DFT results

- InZr$_{4}$S$_{8}$ [R$\bar{3}$m, No. 166]: r2SCAN meta-GGA spectral width of the transparent region above the lowest plasmon frequency 0.99 eV, width of the hyperbolic energy window 0.48 eV, C* 10, L* colour parameter 61, a* (CIE 1976 L*a*b*) 0.00, b* -10
- La$_{4}$TaN$_{5}$ [I4, No. 79]: r2SCAN meta-GGA spectral width of the transparent region above the lowest plasmon frequency 0.00 eV, width of the hyperbolic energy window 0.00 eV, C* 10, L* colour parameter 47.7, a* (CIE 1976 L*a*b*) -1, b* -10
- YZr$_{2}$N$_{3}$ [P$\bar{3}$m1, No. 164]: r2SCAN meta-GGA spectral width of the transparent region above the lowest plasmon frequency 0.12 eV, width of the hyperbolic energy window 0.00 eV, C* 68, L* colour parameter 91, a* (CIE 1976 L*a*b*) -13, b* 67
- MgSb3O6 [R-3]: r2SCAN+rVV10 spectral width of the transparent region above the lowest plasmon frequency 0.03 eV, width of the hyperbolic energy window 0.28 eV, C* 5, L* colour parameter 50, a* (CIE 1976 L*a*b*) 4, b* 2